{"formula": "alpha-GaN", "case": "complex of a substitutional zinc impurity at the gallium site and a nitrogen vacancy defect, N↑ − N↓ equivalent to 1 μB at q = +1 and 0 μB at q = 0", "xc": "HISS + one-dimensional multiphonon theory with HSE06 coupling", "remark": "one charge is never the lowest (negative U); other routes probably dominate; such values missed their lab check badly, and real capture can be far faster", "direct multiphonon capture cross-section at 300 K (electron capture at charge +1) [cm²]": 9.1e-21}
{"formula": "free-standing (100) slab of antipolar orthorhombic (Pbca) Hf0.5Zr0.5O2 with 6 cation layers", "case": "2 HCl adsorbed on each side of the slab per 27 Å² cell, Hf and Zr on alternating planes, indexed to a 10.0 × 5.2 × 5.1 Å bulk cell", "xc": "one-shot HSE06 on r²SCAN+rVV10 orbitals and geometries", "remark": "this method missed its lab check; sensitive to the arrangement of H; the k-mesh can miss a band edge", "ionisation energy (from the bulk band edge, mean of both faces) [eV]": 9.61}
{"formula": "beta-Ga2O3", "sg": "C2/m", "case": "Hf on Ga's site next to Zn on Ga's site, in its lowest form at each charge", "xc": "hybrid DFT (HSE06)", "remark": "not checked against measurements", "lowest principal value of the elastic dipole (positive if it expands the crystal) (charge 0) [eV]": 12.2, "middle principal value of the elastic dipole (positive if it expands the crystal) (charge 0) [eV]": 13.9, "highest principal value of the elastic dipole (positive if it expands the crystal) (charge 0) [eV]": 14.0}
{"formula": "Mg,Nb-codoped polar orthorhombic Hf0.5Zr0.5O2 (Pca2₁) with 6.25% Mg and 12.5% Nb on the cation sites", "case": "unstressed, one Hf13Zr13Nb4Mg2O64 SQS, +P to −P along the lowest unconstrained path located, 32 f.u. switched", "xc": "HSE06 on r²SCAN+rVV10 geometries", "calculated band gap (at the transition state) [eV]": 4.56}
{"formula": "zinc-blende GaP", "case": "substitutional manganese impurity at the gallium site, charge 0, spin 2, about C3v symmetry, nucleus: Ga with 4 P at 2.36 to 2.37 Å, 3.82 Å from the atom with the most spin, mean of 3 alike", "xc": "r²SCAN on HSE06 geometries", "remark": "the isotropic part lacks core polarization; in a test radical the isotropic part was over 25% off the all-electron value", "isotropic ⁶⁹Ga hyperfine coupling a [MHz]": 14.7, "axial ⁶⁹Ga hyperfine coupling b (A∥ = a + 2b) [MHz]": -0.09}
{"formula": "C interstitial near the amorphous Al2O3/amorphous InGaZn4O7 interface", "case": "d = 1.8 Å into a-InGaZn4O7 (interface 1), coordination 3 O for charge +4 and 1 O + 2 Zn for charge 0", "xc": "hybrid DFT (HSE06)", "remark": "one site in one model; one charge is only metastable; the glass itself may hold the carrier; a lower electronic state wasn't relaxed; not converged with the cell's size; its depth differs with its charge; this method missed its lab check", "transition level above valence band of amorphous InGaZn4O7 (+2/0) [eV]": 3.43, "transition level below conduction band of amorphous InGaZn4O7 (+2/0) [eV]": -0.96, "transition level above valence band of amorphous Al2O3 (+2/0) [eV]": 3.23, "transition level below conduction band of amorphous Al2O3 (+2/0) [eV]": 2.21}
{"formula": "CHCHCHCHCCHCH* dissociating to CHCHCCHCCHCH* + H* on Al/Cu-terminated η2-CuAl(001) (b < c < a)", "xc": "rev-vdW-DF2", "remark": "this method missed its lab check", "activation barrier from the adsorbed reactant [eV]": 1.07}
{"formula": "amorphous indium gallium zinc oxide with an atomic ratio of In:Ga:Zn = 1:1:4", "case": "O atom (of a hydroxyl; neighbours Zn at 1.97 Å (which has 5 O), Zn at 2.07 Å (5 O), Zn at 2.09 Å (5 O); H at 0.970 Å; 0.97 Å from the defect) at interstitial H (charge +1; as a hydroxyl; nearest metals Zn at 2.4 Å, Zn at 2.4 Å, Zn at 2.5 Å, Zn at 2.7 Å and In at 2.7 Å)", "xc": "DFT (r2SCAN)", "remark": "such values missed their lab check; a learned potential made the glass", "quadrupole coupling C_Q of ¹⁷O [MHz]": -6.07, "field-gradient asymmetry η": 0.46}
{"formula": "ZrN", "sg": "Fm-3m, #225", "case": "substitutional gallium impurity at the zirconium site", "xc": "DFT (r2SCAN)", "remark": "not checked against measurements", "solution energy (against bulk Ga and bulk Zr) [eV]": 4.60}
{"formula": "C", "sg": "Fd-3m", "case": "Na on C's site, charge 0, spin 3/2, about Td symmetry, nucleus: C with 4 C at 1.48 to 1.55 Å, 1.48 Å from the atom with the most spin, mean of 12 alike", "xc": "hybrid DFT (HSE06)", "isotropic ¹³C hyperfine coupling a [MHz]": -7.41, "axial ¹³C hyperfine coupling b (A∥ = a + 2b) [MHz]": 0.51, "net spin on the atom (in its Voronoi cell) [electrons]": -0.002, "net s spin on the atom (in its PAW sphere) [electrons]": -0.003, "net p spin on the atom (in its PAW sphere) [electrons]": -0.011}
{"formula": "Si vacancy near the SiO2/4H-SiC(11-20) interface", "case": "in 4H-SiC, 6.8 Å from interface 1, site coordinated by 4 C", "xc": "DFT (r2SCAN)", "remark": "one site in one model; shallow levels aren't counted; the defect moves or rebonds away from this site", "stable charge with the Fermi level at the VBM of 4H-SiC [e]": 2, "stable charge with the Fermi level at the CBM of 4H-SiC [e]": -3}
{"formula": "surface step Ir(acac)(CO)2* → Ir(CO)2* + acac* on the iridium (111) surface predosed with 5.0 O per nm²", "case": "1.61 nm² cell, acac: acetylacetonate", "xc": "rev-vdW-DF2", "remark": "this method missed its lab check on clean surfaces' barriers; only an estimate, as no saddle converged", "activation barrier from the adsorbed reactant [eV]": 1.07, "energy of the transition state relative to the gas-phase reactant [eV]": -1.42, "energy of the transition state less that on the clean surface, both relative to the gas [eV]": 0.40}
{"formula": "bare InP(110) surface", "case": "reaction Mg(C5H5)2(g) → MgC5H5* + C5H5* (dissociative adsorption; MgC5H5 goes to the In atom and C5H5 to the P atom) at two top atoms that face each other across a trough (bare In and bare P), 1.47 nm² surface cell", "xc": "r²SCAN+rVV10", "zero-point correction to the activation barrier (from an intermediate) [eV]": -0.02, "zero-point correction to the transition-state energy (relative to the separated reactants) [eV]": -0.02, "zero-point correction to the adsorption energy before reaction [eV]": 0.00, "zero-point correction to the reaction energy (from the separated reactants to the product) [eV]": 0.00}
{"formula": "Al-doped antipolar orthorhombic Pbca Hf0.5Zr0.5O2 with 12.5% Al on the cation sites and 3.12% charge-compensating O vacancies on the O sites", "case": "epitaxially strained to the (111) plane of the polar phase at -2% biaxial strain, in its own lowest-energy orientation, single Hf14Zr14Al4O62 SQS", "xc": "r²SCAN+rVV10", "volume per cation site [Å³]": 32.03, "mean in-plane stress (positive if tensile) [GPa]": -4.8}
{"formula": "ZnInGaO4", "sg": "R3m, #160", "case": "substitutional phosphorus impurity at the zinc site, ordered structure, +3 charge state", "xc": "PBEsol (partly with r²SCAN force constants) + T-matrix", "remark": "not checked against measurements; the defect's scattering is probably a little low; a charged defect's resonance can depend on the cell's size; the real, disordered material conducts heat much less well", "lowest resonant phonon-scattering frequency (sharp or broad, from the scattering phase shifts) [THz]": 2.4}
{"formula": "2H-AlN", "case": "complex of a substitutional scandium impurity at the aluminum site and a substitutional yttrium impurity at the aluminum site, most stable geometry for each charge state", "xc": "DD-r²SCAN", "remark": "not checked against measurements", "relaxation volume (charge 0) [Å³]": 19.3, "slope of the formation energy with tensile biaxial strain in the (001) plane (charge 0) [meV/%]": -523, "slope of the formation energy with tensile strain under uniaxial stress along [100] (charge 0, minimum over orientations) [meV/%]": -191, "slope of the formation energy with tensile strain under uniaxial stress along [100] (charge 0, maximum over orientations) [meV/%]": -184}
{"formula": "gas-phase dissociative electron attachment e⁻ + SeCl(NHtBu) → SeCl + NHtBu⁻", "xc": "r²SCAN-D4//ωB97X-D3(BJ)", "remark": "not checked against measurements", "thermochemical threshold energy at 0 K [eV]": 1.79}
{"formula": "Mo3Al", "sg": "Pm-3n, #223", "case": "Ar_i diffusion", "xc": "DFT (r2SCAN)", "remark": "not checked against measurements", "migration barrier for diffusion in three dimensions (without zero-point energy) [eV]": 0.37, "migration barrier for diffusion in three dimensions (with zero-point energy) [eV]": 0.36}
{"formula": "amorphous SiO2 with a surface OH density of 4.1 nm⁻²", "case": "reaction O-H* + O-GeMe3* → (O)2GeMe2* + CH4 (later ligand exchange; following O-H* + GeMe4 → O-GeMe3* + CH4; the grafted Ge is bonded to one O of the surface), 1.45 nm² supercell", "xc": "rev-vdW-DF2//r²SCAN+rVV10", "remark": "not checked against measurements; one patch of a glass that a learned potential made", "reaction energy (to the separated products) [eV]": -0.19, "reaction energy (to the adsorbed products, before desorption) [eV]": -0.30, "desorption energy of the gaseous product [eV]": 0.11}
{"formula": "HfO2/SiO2 gate stack on Si0.75Ge0.25(001) biaxially strained to Si", "case": "Hf atom (bonded to 6 O at 1.92 to 2.32 Å; 0.2 Å into the amorphous SiO2 from the SiO2/HfO2 interface nearest the channel's upper face) in a stack", "xc": "r²SCAN ΔSCF on HSE06 geometries", "remark": "atoms' shifts narrowly missed their lab check; one small model of the interface; the alloy is an ordered stand-in; a final state kept from drawing electrons into an empty level; the frozen core made Hf's shifts 21% too large in test molecules; includes this model's interface dipole", "core-level Hf 4f binding-energy shift (relative to the mean line inside the amorphous HfO2) [eV]": 0.06}
{"formula": "grain boundary diffusion of H in bcc Mo along the Σ5(210)[001] symmetric tilt boundary", "xc": "DFT (r2SCAN)", "remark": "this method missed its lab check", "segregation energy from its most stable site in bulk Mo (negative if bound) [eV]": -0.88}
{"formula": "amorphous indium gallium zinc oxide with an atomic ratio of In:Ga:Zn = 1:4:1", "case": "Ga atom (bonded to 4 O; 3.72 Å from the defect) at an O vacancy holding one H (charge +1; as H on metal; the missing O was bonded to 1 In, 1 Ga and 1 Zn; nearest metals Ga at 1.9 Å, In at 2.2 Å, Zn at 2.2 Å, Ga at 3.4 Å and Ga at 3.6 Å)", "xc": "LAK on r²SCAN geometries", "remark": "such values missed their lab check; a learned potential made the glass", "quadrupole coupling C_Q of ⁷¹Ga [MHz]": 12.2}
{"formula": "B4 ZnO", "case": "complex of a substitutional indium impurity at the zinc site and an interstitial hydrogen atom, spin-polarized, total moment 1 μB at charge state +1 and 0 μB at charge state 0, not the lowest-energy structure but a metastable one at charge state +1", "xc": "HSE06 + one-dimensional multiphonon theory", "remark": "one charge is never the lowest (negative U); the pair isn't bound at some charges; from an extrapolated curve; near or past the s-wave limit, so it only shows fast capture; such values missed their lab check badly, and real capture can be far faster", "direct multiphonon capture cross-section at 300 K (electron capture at charge +1) [cm²]": 1e-12, "direct multiphonon capture cross-section at 150 K (electron capture at charge +1) [cm²]": 2e-12, "direct multiphonon capture cross-section at 450 K (electron capture at charge +1) [cm²]": 6.6e-13, "direct multiphonon capture coefficient at 300 K (electron capture at charge +1) [cm³/s]": 2.4e-05, "activation energy of the capture cross-section near 300 K (electron capture at charge +1) [eV]": -0.03}
{"formula": "Si (001) (2×1 phase, H-capped elsewhere)", "case": "band of the bend of SiH bonded to three Si (2 modes per cell) at the reacting site after the step H2O(g) → OH* + H* (at the two atoms of one dimer (bare Si and bare Ge)), cell area 2.4 nm²", "xc": "r²SCAN+rVV10", "remark": "not checked against measurements; the product may have lower forms", "infrared intensity (per cell, field normal to the surface) [km/mol]": 0.1}
{"formula": "α-Ga2O3 (R-3c) with Sn on 6.25% of the Ga sites (2.6×10²¹ cm⁻³)", "case": "periodic array of neutral dopants, at the undoped r2SCAN lattice, no spin-orbit coupling", "xc": "LAK on r²SCAN geometries", "remark": "not checked against measurements", "band velocity relative to the undoped band's (corrected for the array's band folding, at the Fermi surface)": 0.97, "spectral weight kept by the unfolded band (at the Fermi surface) [%]": 84, "share of the band on Sn (at the Fermi surface) [%]": 16, "share of the band on the replaced atom before doping (at the Fermi surface) [%]": 3.3}
{"formula": "an extra Ni atom in amorphous TiSi2O6", "case": "charge +2, mean over cells", "xc": "HSE06 on r²SCAN geometries", "remark": "not checked against measurements; a learned potential made the glass", "barrier to migrate 10 Å from its lowest site [eV]": 1.61}
{"formula": "bare amorphous Al2O3 substrate", "case": "C atom (in CH3; bonded to 3 H, and to Al of the surface) of reacted SiMe3(NMe2) (split into C4H12NSi (on Al and O) and CH3 (on Al)), surface coverage 0.90 nm⁻²", "xc": "PBEsol ΔSCF on r²SCAN+rVV10 geometries", "remark": "its lab check passed, but had no case like this; one small patch, and a learned potential made the glass; other products may be lower", "core-level C 1s binding energy (from the vacuum level of the adsorbate-free surface, calibrated to one measured line) [eV]": 289.07}
{"formula": "W", "sg": "Im-3m, #229", "case": "Au substituting for W at a ⟨100⟩ edge dislocation, Burgers vector b = ⟨100⟩, ξ = ⟨011⟩, glide on (011), linear defect density of 1 per 8.9 Å", "xc": "DFT (PBEsol)", "distance from Au to its nearest atom (in the bulk) [Å]": 2.78, "Löwdin charge of Au (in the bulk) [e]": 0.66}
{"formula": "gas-phase reaction Ni(acac)2 + HI → Ni(acac)I + acacH", "case": "Hacac: acetylacetone (enol), acac: acetylacetonate", "xc": "ωB97M-V//ωB97X-D3(BJ) (ωB97X-V for some structures)", "remark": "this method missed its lab check on activation energies; the saddle lies below the separated products; a ground state's spin is unsure", "activation enthalpy at 298 K (from separated reactants, triplet path) [kJ/mol]": -11.7}
{"formula": "amorphous SiO2 layer contacted on both sides by Pt(111)", "case": "Si atom (bonded to 4 O at 1.61 to 1.62 Å; 4.3 Å into the amorphous SiO2 from the electrode's outer plane) in a stack", "xc": "r²SCAN ΔSCF", "remark": "atoms' shifts narrowly missed their lab check; one small model of the interface; the stack has a lower, rebuilt form; the shift's zero is unsure by a few tenths of an eV; the frozen core made Si's shifts 12% too large in test molecules", "core-level Si 2p binding-energy shift (relative to the mean line 3 to 5.5 Å from the metal in the amorphous SiO2) [eV]": 0.35}
{"formula": "dissociation of adsorbed SiF3CH3 into adsorbed CH3 and SiF3 on the Si-terminated Mo5Si3(110) surface", "xc": "harmonic transition-state theory on RPBE//rev-vdW-DF2", "remark": "the reactant is unbound in this method, so this means little", "log10 of the forward rate constant in s⁻¹ (200 °C)": -11.8, "log10 of the forward rate constant in s⁻¹ (300 °C)": -7.8, "log10 of the forward rate constant in s⁻¹ (400 °C)": -5.0}
{"formula": "amorphous ternary oxide containing indium and gallium in a mole ratio of 1 to 5", "case": "In atom (with a share of the trapped electrons; neighbours O at 2.14, 2.16, 2.29 and 2.41 Å; nearest metal Ga at 2.66 Å; 1.81 Å from the defect) at an O vacancy (charge 0; the missing O was bonded to 1 In and 2 Ga; nearest metals In at 1.8 Å, Ga at 1.8 Å, Ga at 3.0 Å, Ga at 3.1 Å and Ga at 3.5 Å)", "xc": "HSE06 ΔSCF on r²SCAN geometries", "remark": "not checked against measurements; a learned potential made the glass", "core-level In 3d binding-energy shift (relative to its element's mean in the defect-free film) [eV]": -0.20}